According to r²SCAN, GaSb (F-43m) with Ge on 6.25% of the Ga sites (1.1×10²¹ cm⁻³) (periodic array of neutral dopants, at the undoped r2SCAN+rVV10 lattice, no spin-orbit coupling) (remark: not checked against measurements; the mass is rough, as the band is strongly mixed) has a band velocity at EF normalised to the undoped value after correction for band folding by the dopant array of 1.
According to transition-state theory on HSE06-D3(BJ)//r²SCAN+rVV10, the etch step (*O)SiF3 + Cl2(g) → *OCl + SiClF3(g) (Cl2 breaking the last Si-O back bond; once the site has reacted with 1 HF) on α-quartz SiO2(0001) with 9.7 F per nm² (1.44 nm² cell) (remark: r2SCAN+rVV10 missed its lab check on barriers; a lower path may exist) has a log10 of the reaction rate per free site (s⁻¹) from the gas at 1 Torr and 25 °C of -46.7, a log10 of the reaction rate per free site (s⁻¹) from the gas at 1 Torr and 250 °C of -25.8, a log10 of the reaction rate per free site (s⁻¹) from the gas at 1 Torr and 600 °C of -14.5, a log10 of the kinetic constant in s⁻¹ for the adsorbed molecule passing over the barrier at 25 °C of -40.4 and a log10 of the kinetic constant in s⁻¹ for the adsorbed molecule passing over the barrier at 250 °C of -18.2.
At the TASK on r²SCAN+rVV10 geometries level, the TiN/o-ZrO2/TiN stack in short circuit ((001)-oriented Pca2_1 film, Ti-terminated (111) electrodes) (8 cation planes thick, rock-salt TiN strained to fit the film, abrupt single-domain model, polarization counted from cubic fluorite, with 1/2 O added and 1/2 H added for each outermost cation at its top interface, polarized away from the top interface) (remark: not checked against measurements; a band edge is near the Fermi level in r2SCAN+rVV10, so carriers may spill into the film; electrons in the film probably pin an interface's barrier; a band edge is near the Fermi level in r2SCAN+rVV10, so carriers may spill into the film in the reference capacitor; electrons in the film probably pin an interface's barrier in the reference capacitor) shows a top-contact Schottky barrier for electrons minus that of the stoichiometric contact of -0.03 eV.
According to spin-polarized r²SCAN+rVV10 on geometries relaxed without spin, a short-circuited Ti(0001)/wurtzite Zn0.67Mg0.33O(0001)/Ti(0001) capacitor (film thickness 8 cation layers, ordered zigzag chains of the minor cation, hcp Ti constrained to the film's in-plane lattice, one domain) (remark: the same calculation in HSE06 missed its lab check; an electrode reconstructed; an interface reacted; a band edge is near the Fermi level in r2SCAN+rVV10, so carriers may spill into the film) has a Φn (P pointing away from the interface) of -0.49 eV, an electron injection barrier at the electrode to which the polarization points of -0.23 eV, an EF − EV at the interface that the polarisation points away from of 2.63 eV and a hole Schottky barrier height with polarization pointing toward the interface of 2.36 eV.
According to HSE06 ΔSCF on r²SCAN+rVV10 geometries, a surface Al atom (bonded to 3 O, and to F of the adsorbate; 0.3 Å above the adsorbate-free surface's top heavy atom; one of 3 alike) beside the adsorbed product of the step WF5* → WF4* + F* (earlier: WF6 dissociates at its bond to F) on bare α-Al2O3(0001) (coverage 0.73 per nm²) (remark: its lab check passed, but had no case like this; the product may have lower forms) has a ΔBE(Al 2p3/2) vs. the substrate peak of 0.83 eV.
At the GGA-PBEsol level, the band of the O-H stretch of hydrogen-bonded OH bonded to two Hf and Mo (one mode per cell) at the reacting site after the step N-H* + MoO2Cl2 → N-MoO2Cl* + HCl on aminated monoclinic HfO2(001), with 3.8 bridging NH2 and 3.8 bridging OH per nm² (1.1 nm² cell) (remark: the product may have lower forms) shows a mean internuclear distance r of the bonds taking part in the stretch of 0.986 Å.
According to r²SCAN ΔSCF on r²SCAN+rVV10 geometries, an I atom (bonded to Si) of intact adsorbed SiI4 on clean (010)-oriented NiSi surface (Pnma convention, b shorter than a and c) (θ = 0.89 nm⁻²) (remark: not checked against measurements; the thin slab distorts; the surface is metastable, as it has a lower form; partly dissociated, with a bond stretched by over 18%; at best metastable, as a reacted form is lower; a charge-transfer final state, so the main line may lie higher) has a BE(I 3d5/2) + Φ(adsorbate-free surface) − BE(I 3d5/2, I bonded to Si in SiI4 gas) of -2.07 eV and an electronic relaxation part of the work-function-corrected iodine 3d5/2 XPS shift vs. I attached to Si in SiI4 vapour (Φ of the adsorbate-free surface added) of -2.12 eV.
According to ωB97M-V//r²SCAN+rVV10, the reaction Si2H6(g) → SiH3* + SiH3* (dissociative adsorption; SiH3 goes to the Sb atom and SiH3 to the Al atom) at two bonded surface atoms (bare Al and bare Sb) on clean AlSb(110) surface (surface cell area 1.61 nm²) (remark: not checked against measurements) has a precursor-state adsorption energy before reaction (negative = bound) of -0.76 eV and an E_rxn (product vs. separated reactants) of -0.96 eV.
According to r²SCAN+rVV10 on r²SCAN geometries, cleavage through a sheet of Pb on Ru sites in the (0001) plane of Ru [P63/mmc] (3.95 Pb per nm² or 1 per 4 primitive cells of the plane, neutral cell, cut between atomic planes 2.13 Å apart) (remark: not checked against measurements; r2SCAN probably overstates the clean faces' magnetism) has a W_sep(with Pb) − W_sep(pure) per Pb atom for rigid cleavage of -2.62 eV, a σ_max of the rigid traction–separation curve (estimated at the r²SCAN peak position) of 31.8 GPa and an estimated change in peak cohesive stress (σ_max − σ_max,pure)/σ_max,pure at the r2SCAN peak-traction opening of -24.4 %.
According to HSE06 + one-dimensional multiphonon theory, the P_{C}-C_{i} associate in 4H-CSi (cubic-like C lattice site (k), N↑ − N↓ = 0 at charge +3 and 1 at charge +2 (moments in μB), local-minimum but not lowest-energy structure at charge +3) (remark: it has rearranged away from the named sites; the pair isn't bound at some charges; the carrier changes its orbital on the way; one vibration describes it poorly; from an extrapolated curve; other routes probably dominate; such values missed their lab check badly, and real capture can be far faster) has an electron capture cross-section σn at 300 K via direct multiphonon emission, defect charge q = +3 before capture of 2.3e-21 cm², an electron capture cross-section σn at 150 K via direct multiphonon emission, defect charge q = +3 before capture of 1.9e-21 cm², an electron capture cross-section σn at 450 K via direct multiphonon emission, defect charge q = +3 before capture of 4.8e-21 cm², a direct multiphonon rate coefficient for electron capture at T = 300 K into the defect with initial charge q = +3 of 4.5e-14 cm³/s and an Eσ for electron capture near 300 K, initial charge state q = +3 of 0.03 eV.
According to r²SCAN ΔSCF, the O atom (of those within 4 Å) whose 1s level changes most at an O vacancy (charge +2) in amorphous In-Zn oxide (In:Zn = 1:5) (remark: not checked against measurements; a learned potential made the glass; some sites aren't minima in HSE06; some sites include a lasting rearrangement of the glass) has a 1σ spread of the O 1s core-level binding-energy shift over 25 sites of 0.39 eV.
At the HSE06 on r²SCAN geometries level, an O atom (of a hydroxyl; neighbours Ga at 1.92 Å (which has 4 O), Zn at 2.01 Å (4 O), Zn at 2.28 Å (5 O); H at 1.025 Å; 1.02 Å from the defect) at interstitial H (charge +1; as a hydroxyl; nearest metals Ga at 2.2 Å, Ga at 2.4 Å, Zn at 2.5 Å, Zn at 2.7 Å and Zn at 2.9 Å) in amorphous Ga-Zn oxide (Ga:Zn = 1:2) (remark: such values missed their lab check; a learned potential made the glass) shows a ¹⁷O quadrupole coupling constant (C_Q) of 4.58 MHz and a quadrupolar asymmetry of 0.57.